orthorhombic intermetallic Pt13Ag3 [Amm2], V_Ag^{0} (next to 2 Ag and 10 Pt), cell size N_atoms = 32 by r2SCAN -> density of states within about 0.4 eV of the Fermi energy 1.154 states/eV per atom
NbW3Se4Te4 [P3m1], neutral W-on-Se antisite (site 2 of 4), 36-atom cell by rev-vdW-DF2 -> density of states within about 0.4 eV of the Fermi energy 0.360 states/eV per atom
monoclinic lanthanum scandium zirconium arsenide (La2ScZrAs4) [P2/m], V_La^{0} (site 1 of 2), cell size N_atoms = 32 by r2SCAN+SOC -> density of states within about 0.4 eV of the Fermi energy 0.169 states/eV per atom
monoclinic titanium nitride (Ti5N) [C2/c] by r2SCAN+rVV10 -> density of states within about 0.4 eV of the Fermi energy 0.811 states/eV per atom
rhombohedral Y8CTe4Se3 [R-3m] by r2SCAN -> density of states within about 0.4 eV of the Fermi energy 0.342 states/eV per atom
tetragonal intermetallic Fe2CoPd9 [P4/mmm], Zn_Co, 1 of 4 replaced by r2SCAN (remark: doubtful: the run may have ended in a false, metastable or unconverged electronic or spin state) -> density of states within about 0.4 eV of the Fermi energy 0.759 states/eV per atom, electron spin polarization in an energy window around EF -41.36 %
FeCo5Ga6 [C2/m], Si substituting for Ga (next to 6 Co and 2 Fe), 1 in 12 by PBEsol -> density of states within about 0.4 eV of the Fermi energy 0.554 states/eV per atom
rhombohedral palladium sulfide (Pd3S8) [R-3], H_i^{0}, cell size N_atoms = 33 by r2SCAN -> density of states within about 0.4 eV of the Fermi energy 0.458 states/eV per atom
monoclinic hafnium tritelluride [P21/m], Ti_Hf, 1 of 8 replaced by HSE06+D3(BJ) -> density of states within about 0.4 eV of the Fermi energy 0.237 states/eV per atom
hexagonal intermetallic TaRh2 [P63/mmc], V_Rh^{0} (11-fold site), cell size N_atoms = 36 by HSE06 -> density of states within about 0.4 eV of the Fermi energy 0.534 states/eV per atom
orthorhombic intermetallic TaMoRuPt [Pmmm] by HISS -> density of states within about 0.4 eV of the Fermi energy 0.508 states/eV per atom
A15 V3Pd [Pm-3n], Ca substituting for V, 8.33% Ca by PBEsol -> density of states within about 0.4 eV of the Fermi energy 1.187 states/eV per atom
monoclinic vanadium boride (VB3) [C2/m], Vac_V^{0}, cell size N_atoms = 24 by PBEsol -> density of states within about 0.4 eV of the Fermi energy 0.234 states/eV per atom
monoclinic In3CuAu2Y2Ca [Cm], Li_Au, 1 of 6 replaced by HSE06 -> density of states within about 0.4 eV of the Fermi energy 0.413 states/eV per atom
hexagonal intermetallic CoPdNi2 [P-6m2] by r2SCAN -> density of states within about 0.4 eV of the Fermi energy 1.058 states/eV per atom, electron spin polarization in an energy window around EF -68.18 %, maximum spin magnetic moment on a single atom 2.084 μ_B
LaNiSb2 [P4/nmm] by TM -> density of states within about 0.4 eV of the Fermi energy 0.604 states/eV per atom
orthorhombic calcium niobium oxide (CaNb3O6) [Immm] by HSE06 -> density of states within about 0.4 eV of the Fermi energy 0.209 states/eV per atom
Sc3Zr3MnAs2 [P31m] by HSE06 (remark: doubtful: this method may have relaxed the cell to another structure than the given one) -> density of states within about 0.4 eV of the Fermi energy 0.790 states/eV per atom
trigonal titanium cobalt nickel silicide (TiCo2NiSi5) [P3m1] by PBEsol -> density of states within about 0.4 eV of the Fermi energy 0.408 states/eV per atom
ZrIr2Ni [P4/mmm], Hf substituting for Zr, 25% Hf by MS1 -> density of states within about 0.4 eV of the Fermi energy 0.711 states/eV per atom
rhombohedral intermetallic Ni6ZnGa8 [R-3] by r2SCAN -> density of states within about 0.4 eV of the Fermi energy 0.298 states/eV per atom
tetragonal ordered ZrIn0.5Al0.5 [P4/mmm] by v2-sregTM -> density of states within about 0.4 eV of the Fermi energy 0.667 states/eV per atom
rhombohedral Ni3PtGeSi3 [R3] by HSE06 -> density of states within about 0.4 eV of the Fermi energy 0.273 states/eV per atom
Ir2CuAl4 [R-3m], neutral Cu vacancy, 49-atom cell by r2SCAN+SOC -> density of states within about 0.4 eV of the Fermi energy 0.269 states/eV per atom
orthorhombic intermetallic TiCu3Ag5 [Imm2] by r2SCAN -> density of states within about 0.4 eV of the Fermi energy 0.555 states/eV per atom, electron spin polarization in an energy window around EF 30.97 %, maximum spin magnetic moment on a single atom 1.203 μ_B
monoclinic tin zirconium molybdenum sulfide (SnZr2MoS8) [C2/m], V_S^{0} (next to 1 Sn and 2 Zr), cell size N_atoms = 24 by PBEsol -> density of states within about 0.4 eV of the Fermi energy 0.368 states/eV per atom
Ca2Ir4InGe3 [C222], Ni substituting for Ir (site 1 of 3), 1 in 12 by r2SCAN+rVV10 -> density of states within about 0.4 eV of the Fermi energy 0.431 states/eV per atom
chromium manganese selenide (CrMnSe4), 2D slab by r2SCAN -> density of states within about 0.4 eV of the Fermi energy 0.348 states/eV per atom, electron spin polarization in an energy window around EF 57.68 %, maximum spin magnetic moment on a single atom 3.306 μ_B
trigonal intermetallic Y3Rh2NiIn3 [P31m], Lu_Y, 1 of 9 replaced by HSE06 -> density of states within about 0.4 eV of the Fermi energy 0.505 states/eV per atom
AlTi2C MAX phase, Ir_Al, 1 of 8 replaced by HSE06 -> density of states within about 0.4 eV of the Fermi energy 0.376 states/eV per atom
Ba2Ru7O18 [P-1], P substituting for O (site 8 of 9), 1 in 18 by r2SCAN (remark: doubtful) -> density of states within about 0.4 eV of the Fermi energy 0.359 states/eV per atom, electron spin polarization in an energy window around EF -9.57 %, total spin moment per cell 1.092 μ_B, maximum spin magnetic moment on a single atom 1.224 μ_B
kotulskite (palladium monotelluride) by optB88-vdW -> density of states within about 0.4 eV of the Fermi energy 0.533 states/eV per atom